First-principles data

crystal; space group; system; method; remark; result
CdGaSbSe; R3m; Sb-site C (C_Sb); HSE06; -; "(0/-) defect level above the top of the valence band 0.03 eV; (0/-) defect level below the bottom of the conduction band 0.94 eV"
N2SrV(001); P21/c; top layer Sr, then N, from the bulk band edges; r²SCAN; -; electron affinity (EA) 2.16 eV
Ca3HfN6Zr2; C2/m; missing Zr atom (v_Zr); r2SCAN with HSE06 band edges; further charges may be stable; "unpaired electron count at charge +2 0.00; unpaired electron count at charge -3 1; unpaired electron count at charge -4 0.00"
SbSe2; C2/m; Se-site Cl (Cl_Se), 4i site, fractional coordinates 0.35, 0, 0.4, growth regime where this defect forms most readily; r2SCAN+rVV10 with HSE06 band edges; further charges may be stable; energy of defect formation with the Fermi level at the gap centre 0.47 eV
InSc2Se4(100); Cmcm; top layer InSc2Se4, then InSc2Se4; r²SCAN; -; "change in distance of the outermost In atoms from the slab midplane on relaxation 0.30 Å; change in distance of the outermost Sc atoms from the slab midplane on relaxation -0.31 Å"
SrAuAl2; Cmcm; (010) surface, ending in Sr over 2 Al; r²SCAN; -; change in distance of the outermost Sr atoms from the slab midplane on relaxation -0.10 Å
Ba4GeS8Si(110); Pmc21; top layer 2 Ba, then S; r2SCAN+rVV10; -; change in distance of the outermost Ba atoms from the slab midplane on relaxation -0.42 Å
Au4HfZr(100); P4/mmm; top layer a half layer of HfAu2, then ZrAu2; r²SCAN; -; half the trace of the surface stress tensor (tensile positive) 1.7 N/m
Ca2AlSbO6; P21/c; (10-1) surface, ending in 2 O over O; r²SCAN; -; change in distance of the outermost O atoms from the slab midplane on relaxation -0.17 Å
Ca3Ga2O12Si3; Ia-3d; Ga/Si site exchange, charge: 0; r²SCAN; -; energy cost of swapping two nearby atoms 1.53 eV
AgBiCa2S4; Fmm2; missing Ca atom (v_Ca); r2SCAN with HSE06 band edges; further charges may be stable; "unpaired electron count at charge -1 1; unpaired electron count at charge -2 0.00"
NdPdSb; P63/mmc; neutral missing Pd atom (v_Pd), Pd-rich growth conditions; r²SCAN; Another defect let the crystal relax to a form that is 7 meV per atom lower, so the crystal may be unstable, though in a metal so small a gain may come from the sampling of k-points; "unrelaxed defect formation energy 1.08 eV; net magnetic moment change without the 4f contribution 0.0 Bohr magnetons"